Crystal  Symmetry  System  Method  Remark  Result
Fe3PtPdNi3  P4mm  Ag-for-Pd substitution (AgPd), 1 in 4  HISS  doubtful: the run may have ended in a false, metastable or unconverged electronic or spin state  mean density of states in a window of roughly ±0.4 eV centred on EF 0.253 states/eV per atom; spin polarization P close to the Fermi level -42.16 %; net spin magnetization integrated over the cell 52.07 μ_B; max. atomic spin moment ms 3.442 μ_B
Ti3PtSe6  R-3  neutral Pt-on-Ti antisite defect (PtTi) (site 2 of 2), 30-atom cell  HSE12s  doubtful: the average over energy may be far from the value at the Fermi level itself, and can even change the other way  mean density of states in a window of roughly ±0.4 eV centred on EF 0.344 states/eV per atom